compound  space group  case  method  cleavage energy [J/m2]
hexagonal TiS<sub>2</sub>  P6<sub>3</sub>/mmc  2D sheet, number of layers: 4  rev-vdW-DF2  0.4
WS2  P63/mmc  sheet, 2 layers  PBE+D3(BJ)  0.6
monoclinic SnPtSe<sub>4</sub>  P2/m  2D sheet, number of layers: 4  rVV10  0.5
orthorhombic ordered W<sub>0.5</sub>Mo<sub>0.5</sub>Se<sub>2</sub>  Pmmn  2D sheet, 1L  r2SCAN+D3(BJ)-ATM  0.3
orthorhombic WO<sub>2</sub>F<sub>2</sub>  Pmc2<sub>1</sub>  2D sheet, 1L  rev-vdW-DF2  0.0
monoclinic HfTiS<sub>2</sub>Se<sub>2</sub>  Pm  2D sheet, number of layers: 2  PBE+D3(BJ)  0.5
trigonal ordered GaTe<sub>0.5</sub>Se<sub>0.5</sub>  P-3m1  2D sheet, 1L  PBE+D3(BJ)  0.3
monoclinic ordered W<sub>0.5</sub>Mo<sub>0.5</sub>S<sub>2</sub>  C2/m  2D sheet, number of layers: 2  PET-OMAD-S+D3(BJ) (machine-learned potential)  0.9